Q: What does DFT-PBEsol give for the (10-11) surface of hcp Sc [P63/mmc] (5.0 Å film) (remark: doubtful: the average over energy may be far from the value at the Fermi level itself, and can even change the other way)?
A: The density of states within about 0.2 eV of the Fermi level is 2.279 states/eV per atom.

Q: What does DFT-r2SCAN give for a film with its surfaces parallel to the (110) planes of AgAu5 (slab thickness ca. 8 Å, Miller indices {210} in the underlying cubic lattice, Pd substitution at the outermost Au positions)?
A: The density of states within about 0.2 eV of the Fermi level is 0.329 states/eV per atom.

Task: estimate the DFT (LDA) result for the (001) B27 SiTi surface (7.4 Å thick film).
Answer: density of states within about 0.2 eV of the Fermi level 1.036 states/eV per atom

Task: estimate the DFT-PBE result for the (110) β-LiPb surface (12.6 Å thick film) (remark: doubtful).
Answer: density of states within about 0.2 eV of the Fermi level 0.290 states/eV per atom

Task: estimate the PBEsol+SOC result for a film with its surfaces parallel to the (111) planes of Cd3Mg (≈10 Å thick, Cd → In substitution at the outermost Cd sites) (remark: doubtful).
Answer: density of states within about 0.2 eV of the Fermi level 0.360 states/eV per atom

Q: What does DFT-PBE give for the (11-20) AlBi2O6Ti surface [R-3] (8.3 Å thick film)?
A: The density of states within about 0.2 eV of the Fermi level is 0.158 states/eV per atom.

Task: estimate the PW91 result for the (110) fcc Ti surface (5.7 Å thick film).
Answer: density of states within about 0.2 eV of the Fermi level 1.785 states/eV per atom

Q: What does DFT-PBE give for the (100) surface of SnGe [Fmmm] (8.2 Å film) (remark: doubtful)?
A: The density of states within about 0.2 eV of the Fermi level is 0.521 states/eV per atom.

Q: What does DFT-PBEsol give for HNi [Fm-3m]?
A: The density of states within about 0.2 eV of the Fermi level is 0.422 states/eV per atom and the mean Fermi velocity is 4.089 10⁵ m/s.

Q: What does revPBE give for a film with its surfaces parallel to the (10-10) planes of Al2Ru (~15 Å slab cut parallel to the {211} planes of the cubic parent structure) (remark: doubtful)?
A: The density of states within about 0.2 eV of the Fermi level is 0.578 states/eV per atom.

Q: What does DFT (LDA) give for the (100) GePt2Si surface [Pmma] (9.9 Å thick film)?
A: The density of states within about 0.2 eV of the Fermi level is 0.191 states/eV per atom.

Q: What does DFT-PBEsol give for the (001) Al2Ti surface [Cmcm] (7.5 Å thick film)?
A: The density of states within about 0.2 eV of the Fermi level is 0.832 states/eV per atom.

Q: What does DFT-r2SCAN give for the (11-20) CCrMoN surface [P3m1] (8.4 Å thick film) (remark: doubtful)?
A: The density of states within about 0.2 eV of the Fermi level is 0.506 states/eV per atom.

Task: estimate the DFT (LDA) result for CoFe2Ni [Cm].
Answer: density of states within about 0.2 eV of the Fermi level 0.996 states/eV per atom, mean Fermi velocity 2.434 10⁵ m/s, spin polarisation near the Fermi level -56.95 % and largest spin moment on one atom 2.538 μB

Q: What does DFT-PBEsol give for Ti2VMoN2 [Imm2]?
A: The density of states within about 0.2 eV of the Fermi level is 0.744 states/eV per atom.

Q: What does DFT-r2SCAN give for an isolated sheet of 1T-PtSe2 [P-3m1] (5-layer)?
A: The density of states within about 0.2 eV of the Fermi level is 0.155 states/eV per atom.

Q: What does DFT-PBEsol give for the (111) La3Mg surface [Pm-3m] (14.5 Å thick film) (remark: doubtful)?
A: The density of states within about 0.2 eV of the Fermi level is 1.397 states/eV per atom.

Q: What does DFT-PBEsol give for face-centered cubic Li?
A: The density of states within about 0.2 eV of the Fermi level is 0.497 states/eV per atom and the mean Fermi velocity is 7.915 10⁵ m/s.

Task: estimate the DFT-r2SCAN result for the (100) surface of B19 TiPt [Pmma] (13.7 Å film).
Answer: density of states within about 0.2 eV of the Fermi level 0.822 states/eV per atom

Task: estimate the r2SCAN+rVV10 result for the (10-11) surface of Ni3S2 [R32] (12.2 Å film).
Answer: density of states within about 0.2 eV of the Fermi level 0.521 states/eV per atom

Task: estimate the DFT (LDA) result for BiS2Se2Ta [Cm].
Answer: density of states within about 0.2 eV of the Fermi level 0.274 states/eV per atom

Task: estimate the DFT (LDA) result for the (010) MoNb surface [Cmmm] (9.1 Å thick film).
Answer: density of states within about 0.2 eV of the Fermi level 0.987 states/eV per atom

Task: estimate the r2SCAN+rVV10 result for an isolated sheet of Mo3Se3Te5Zr [Pm] (2-layer).
Answer: density of states within about 0.2 eV of the Fermi level 0.399 states/eV per atom

Q: What does DFT-PBE give for the (110) CsCl-type AuMg surface (6.9 Å thick film) (remark: doubtful)?
A: The density of states within about 0.2 eV of the Fermi level is 0.336 states/eV per atom.

Q: What does DFT-PBEsol give for the (001) Cu surface [Fm-3m] (10.7 Å thick film)?
A: The density of states within about 0.2 eV of the Fermi level is 0.292 states/eV per atom.

Task: estimate the PW91 result for the (11-20) CMoW surface [R3m] (7.5 Å thick film).
Answer: density of states within about 0.2 eV of the Fermi level 0.735 states/eV per atom

Q: What does DFT-PBEsol give for a film with its surfaces parallel to the (110) planes of InPbTe2 (~13 Å slab cut parallel to the {100} planes of the cubic parent structure) (remark: doubtful)?
A: The density of states within about 0.2 eV of the Fermi level is 0.352 states/eV per atom.

Task: estimate the DFT-PBE result for the (11-20) C2MoSi surface [P63mc] (6.2 Å thick film).
Answer: density of states within about 0.2 eV of the Fermi level 0.426 states/eV per atom

Q: What does r2SCAN+rVV10 give for an isolated sheet of NbS2Te2Zr [P2/m] (thickness 1 layer) (remark: doubtful: the k-mesh, or the interpolation on it, may be too coarse)?
A: The density of states within about 0.2 eV of the Fermi level is 0.598 states/eV per atom.

Q: What does DFT-PBEsol give for Al2NiPt [I4/mmm]?
A: The density of states within about 0.2 eV of the Fermi level is 0.413 states/eV per atom.

Q: What does DFT (LDA) give for the (001) Pd4Se surface [P-421c] (5.6 Å thick film)?
A: The density of states within about 0.2 eV of the Fermi level is 0.833 states/eV per atom.

Task: estimate the DFT-PBEsol result for S phase (Al2CuMg).
Answer: density of states within about 0.2 eV of the Fermi level 0.282 states/eV per atom